Simulation summary

formula & symmetry & system & theory & remark & result \\
\hline
(0001)-oriented Cu$_{16}$Ti$_3$O surface & P$\bar{3}$, trigonal & slab: large & RPBE & - & adsorption energy of H by RPBE -0.10 eV; adsorption energy of Cl by RPBE -0.78 eV; adsorption energy of H less that of Cl by RPBE 0.68 eV \\
(111)-oriented CuRh$_6$Mg$_4$As$_6$ surface & Im$\bar{3}$m, cubic & - & RPBE & - & adsorption energy of H by RPBE -0.38 eV; adsorption energy of CH3 by RPBE 1.03 eV; adsorption energy of H less that of CH3 by RPBE -1.40 eV \\
(001)-oriented Ga$_5$Os$_2$Si surface & Fmmm, orthorhombic & - & RPBE & - & adsorption energy of H by RPBE -0.16 eV; adsorption energy of S by RPBE -0.99 eV; adsorption energy of H less that of S by RPBE 0.83 eV \\
(001)-oriented Os$_2$RuV$_2$Te surface & I4/mmm, tetragonal & slab: large & RPBE & - & adsorption energy of H by RPBE 0.29 eV; adsorption energy of OOH by RPBE 4.72 eV; adsorption energy of H less that of OOH by RPBE -4.43 eV \\
(001)-oriented AlTi$_2$Ge$_3$ surface & Amm2, orthorhombic & slab: large & RPBE & - & adsorption energy of H by RPBE 0.39 eV; adsorption energy of N by RPBE 0.14 eV; adsorption energy of H less that of N by RPBE 0.25 eV \\
(0001)-oriented V$_4$Ti$_3$RhS$_{14}$ surface & P3, trigonal & - & RPBE & - & adsorption energy of H by RPBE 0.02 eV \\
(110)-oriented Al$_2$PdNi surface & Fm$\bar{3}$m, cubic & - & RPBE & - & adsorption energy of H by RPBE -0.01 eV \\
(101)-oriented β-ZnPd surface & P4/mmm, tetragonal & slab: large & RPBE & - & adsorption energy of H by RPBE -0.08 eV; adsorption energy of CO by RPBE -0.65 eV; adsorption energy of H less that of CO by RPBE 0.57 eV \\
(001)-oriented Zn$_4$Co$_{10}$MgSi$_5$ surface & P4/m, tetragonal & slab: large & RPBE & - & adsorption energy of H by RPBE -0.42 eV \\
ScNi3Cu2 & R3m & slab: large & RPBE & - & adsorption energy of H by RPBE -0.61 eV \\
(001)-oriented Zn$_2$Pd surface & Fddd, orthorhombic & slab: large & RPBE & - & adsorption energy of H by RPBE 0.09 eV; adsorption energy of CO by RPBE -0.66 eV; adsorption energy of H less that of CO by RPBE 0.74 eV \\
(001)-oriented Cu$_{44}$NiGe$_5$ surface & Pmm2, orthorhombic & - & RPBE & relaxed again to a volume 9% larger than its try's & adsorption energy of H by RPBE -0.29 eV; adsorption energy of OH by RPBE -0.25 eV; adsorption energy of H less that of OH by RPBE -0.04 eV \\